Within r2SCAN+rVV10, SrIn2Se4 in Fddd is found to have a shear modulus of 19 GPa and a Young's modulus of 48 GPa. Within DFT-r2SCAN, ZrAgRbTe3 in P21/m, monoclinic is found to have a shear modulus of 9 GPa and a Young's modulus of 24 GPa. Al9Nb3Ti4 in P4/mmm, tetragonal was studied in DFT-r2SCAN, where its shear modulus equals 72 GPa and its Young's modulus equals 183 GPa. Within DFT-r2SCAN, Os17Zr54 in Immm, orthorhombic is found to have a shear modulus of 33 GPa and a Young's modulus of 91 GPa. HgGeTe in P3m1 was studied in r2SCAN+rVV10, where its shear modulus equals 13 GPa and its Young's modulus equals 34 GPa. Within DFT-r2SCAN, Sn7FeBa24O40 in C2, monoclinic is found to have a shear modulus of 29 GPa and a Young's modulus of 73 GPa. rock-salt lutetium monotelluride was studied in DFT-PBEsol, where its shear modulus equals 21 GPa and its Young's modulus equals 58 GPa. AlY2Se in Cmcm, orthorhombic was studied in DFT-r2SCAN, where its shear modulus equals 45 GPa and its Young's modulus equals 113 GPa. CdCuAgSiTe4 in I-4, tetragonal was studied in r2SCAN+rVV10, where its shear modulus equals 18 GPa and its Young's modulus equals 49 GPa. honeycomb layered Co2Na3SbO6 was studied in r2SCAN+U, where its shear modulus equals 66 GPa and its Young's modulus equals 166 GPa. Within r2SCAN+rVV10, GaZnNi in P42/mmc, tetragonal is found to have a shear modulus of 59 GPa and a Young's modulus of 152 GPa. Ti8O13 in R-3, rhombohedral was studied in r2SCAN+U, where its shear modulus equals 67 GPa and its Young's modulus equals 176 GPa. orthorhombic TiY2O5 was studied in DFT-PBEsol, where its shear modulus equals 69 GPa and its Young's modulus equals 178 GPa. WCdN2 in P63/mmc, hexagonal was studied in r2SCAN+rVV10, where its shear modulus equals 65 GPa and its Young's modulus equals 175 GPa. IrGa15Si8Te8 in C2 was studied in r2SCAN+rVV10, where its shear modulus equals 30 GPa and its Young's modulus equals 77 GPa. Within r2SCAN+rVV10, BaCeO3 in Pm-3m is found to have a shear modulus of 57 GPa and a Young's modulus of 149 GPa. NiYGe2 in Cmcm, orthorhombic was studied in DFT-r2SCAN, where its shear modulus equals 45 GPa and its Young's modulus equals 119 GPa. Within DFT-r2SCAN, Ta4HfAs4 in I4/m, tetragonal is found to have a shear modulus of 70 GPa and a Young's modulus of 177 GPa. Ga7MoSi8O28 in P1 was studied in DFT-r2SCAN, where its shear modulus equals 68 GPa and its Young's modulus equals 174 GPa. Within DFT-r2SCAN, Mo17OsN36 in Cm, monoclinic is found to have a shear modulus of 208 GPa and a Young's modulus of 519 GPa. Within DFT-r2SCAN, SnGeO4 in P-421m is found to have a shear modulus of 118 GPa and a Young's modulus of 301 GPa. Measurements on Zr0.5Nb0.5C (alloy, Fm-3m) find a Young's modulus of 451 GPa (before irradiation). Within r2SCAN+rVV10, NbZrC2 in R-3m, rhombohedral is found to have a shear modulus of 200 GPa and a Young's modulus of 484 GPa. Within DFT-r2SCAN, AlFe3Si2 in P-3m1, trigonal is found to have a shear modulus of 158 GPa and a Young's modulus of 391 GPa. SnHg2Dy in P4/mmm, tetragonal was studied in DFT-r2SCAN, where its shear modulus equals 29 GPa and its Young's modulus equals 77 GPa. Ga6Fe7 in R-3m, rhombohedral was studied in DFT-r2SCAN, where its shear modulus equals 46 GPa and its Young's modulus equals 123 GPa. CuGaSnSe4 in I-4 was studied in DFT-r2SCAN, where its shear modulus equals 23 GPa and its Young's modulus equals 58 GPa. Within DFT-r2SCAN, Ag4Pt7 in C2/m, monoclinic is found to have a shear modulus of 55 GPa and a Young's modulus of 150 GPa. Tl2SbSe in P4/mmm, tetragonal was studied in r2SCAN+rVV10, where its shear modulus equals 22 GPa and its Young's modulus equals 58 GPa. BiGa2Te in P4/mmm, tetragonal was studied in r2SCAN+rVV10, where its shear modulus equals 27 GPa and its Young's modulus equals 71 GPa. Within r2SCAN+rVV10, CaPt2Zn2 in I4/mmm is found to have a shear modulus of 26 GPa and a Young's modulus of 72 GPa. SrW31 in Fm-3m was studied in DFT-r2SCAN, where its shear modulus equals 140 GPa and its Young's modulus equals 362 GPa. Within r2SCAN+U, TiFeSr3O7 in I4mm, tetragonal is found to have a shear modulus of 85 GPa and a Young's modulus of 214 GPa.